Simulation summary

[DFT-r2SCAN] Cu substituted at the Ti position in non-crystalline Ti42C17N41, average over sites (remark: not checked against measurements; a learned potential made the glass; some hops end in hardly any well; some hops differ from the host atom's; sites were chosen for an easy hop of the host's atom): activation energy of the vacancy hop relative to that of Ti itself (difference in barriers minus vacancy binding) = -0.99 eV
[PBEsol on r2SCAN geometries] Ag substituted at the Ti position in non-crystalline Ti47N33O20, average over sites (remark: not checked against measurements; a learned potential made the glass; some hops don't start from their lowest state; some hops differ from the host atom's; only 2 sites gave a value; sites were chosen for an easy hop of the host's atom): activation energy of the vacancy hop relative to that of Ti itself (difference in barriers minus vacancy binding) = -0.52 eV
[DFT-r2SCAN] Mo substituted at the Ti position in non-crystalline Ti42Si8N50, average over sites (remark: not checked against measurements; a learned potential made the glass; other atoms move most in some hops; sites were chosen for an easy hop of the host's atom): activation energy of the vacancy hop relative to that of Ti itself (difference in barriers minus vacancy binding) = 0.46 eV